Calculated properties

Within GLLB-SC, tetragonal magnesium boron nitride (P4/mmm) (+0.75% biaxial strain in the (100) plane) is found to have a theoretical energy gap of 1.8 eV. Within r²SCAN, RaCr2Bi2 (I4/mmm) (at 2 GPa) is found to have a theoretical energy gap of 0.0 eV.